Computed values

An I atom (bonded to Hf of the surface; accepting an H bond from O) of reacted HfI4 (split into HfI3 (on Hf and O) and I (on Hf)) on surface-hydroxylated m-HfO2(-111) (2.3 OH_t and 2.3 OH_br per nm²) (θ = 0.76 nm⁻²) was studied in HSE06 ΔSCF on r2SCAN+rVV10 geometries (remark: not checked against measurements; other products may be lower), where its I 3d5/2 XPS chemical shift referenced to the I atom bonded to Hf in the free HfI4 molecule equals -2.96 eV.
Ge (Fd-3m) (in uniaxial strain normal to (111), lateral lattice held) was studied in r2SCAN, where its in-plane normal stress along [1-10] at maximum stress (tension positive) equals 1.79 GPa, its in-plane normal stress perpendicular to [1-10] at maximum stress (tension positive) equals 1.79 GPa, its d_min(Ge–Ge) at peak stress (neighbor pairs of the unstrained lattice) equals 2.52 Å and its max. Ge-Ge interatomic distance at max. stress (zero-strain neighbor list) equals 2.88 Å.
Within HSE06, S-decorated O vacancy near the interface of amorphous HfO2 on amorphous InGaZn4O7 (0.6 Å from interface 1 on the amorphous InGaZn4O7 side) (remark: one site in one model; one charge is only metastable; the glass itself may hold the carrier; includes a wider rearrangement of the stack; this method missed its lab check) is found to have a (+4/+3) charge transition level above the VBM of amorphous InGaZn4O7 of 3.09 eV and a (+2/+1) charge transition level above the VBM of amorphous InGaZn4O7 of 3.02 eV.
The etch step H(g) → H (on its neighbour Si), with the surface's Si-Si parted (the first reaction of H• near the Si-Si back bond of (*Si)2(*SiCl)SiCl) on mono-Cl-terminated Si(100)-(2×1) (one Cl bonded to each dimer atom) (surface unit cell of 1.18 nm²) was studied in transition-state theory on rev-vdW-DF2//r2SCAN+rVV10 (remark: r2SCAN+rVV10 missed its lab check on barriers; a lower path may exist; another bond may react more easily; semilocal DFT tends to lower or remove radicals' barriers; the saddle may be that of another motion), where its log10 of the gas-surface reaction rate per open site in s⁻¹ at 1 Torr and 25 °C, gas phase as the initial state equals 5.6, its log10 of the gas-surface reaction rate per open site in s⁻¹ at 1 Torr and 250 °C, gas phase as the initial state equals 5.5 and its log10 of the gas-surface reaction rate per open site in s⁻¹ at 1 Torr and 600 °C, gas phase as the initial state equals 5.4.
Within r2SCAN with a full core hole, an O atom (neighbours Zn at 2.12 Å (which has 4 O), In at 2.13 Å (5 O), In at 2.16 Å (5 O), Zn at 2.17 Å (5 O); 2.27 Å from the defect) at an O vacancy (charge +2; the missing O was bonded to 1 In and 3 Zn; nearest metals Zn at 2.0 Å, In at 2.3 Å, Zn at 2.4 Å, Zn at 2.5 Å and In at 3.6 Å) in amorphous In-Ga-Zn-O (In:Ga:Zn = 5:1:6) (smeared by 1 eV, energy axis anchored to the peak position measured for ZnO) (remark: such values missed their lab check; a learned potential made the glass) is found to have a 5th peak energy in O K-XANES (of 5 peaks) of 546.7 eV.
the reaction Al(CH3CH(CH2)CH3)2(Cp)* → Al(CH3CH(CH2)CH3)2* + (Cp)* on Al-terminated γ-TiAl(110) was studied in RPBE//rev-vdW-DF2 (remark: this method puts whole depositions too far uphill), where its reaction energy at infinite separation of the adsorbed species equals -0.89 eV.
Ru interstitial in a-Ni50Zr50 (seeded in the largest open-volume sites and relaxed, site-averaged) was studied in RPBE on r2SCAN geometries (remark: the same calculation in r2SCAN missed its lab check; a learned potential made the glass; other atoms move most in some hops; some hops don't start from their lowest state; single hops understate the barrier to diffusion), where its smallest single-jump activation barrier equals 0.77 eV.
the aqueous species Ru(HO2)2(H2O)4²⁺ (octahedral, singlet, ligand bound by 2 O, protonated at O ×2; ligand, in any protonation state: peroxide) was studied in B3LYP-D4/C-PCM with no outer waters, where its internuclear distance between the most positively charged H and the O bonded to it equals 0.974 Å, its zero-point energy correction equals 361.9 kJ/mol and its CN(Ru) equals 6.